| Formula | Symmetry | Case | Theory | Remark | Minimum eigenvalue of the acoustic tensor at 17.5% shear strain [GPa] |
|---|---|---|---|---|---|
| molybdenum(IV) sulfide (MoS$_2$) | #194 | 2H phase, sheared along [$\bar{1}$2$\bar{1}$0] on (10$\bar{1}$0), remaining stresses zero | r2SCAN+rVV10 | past the first instability in r2SCAN+rVV10 | -3.0 |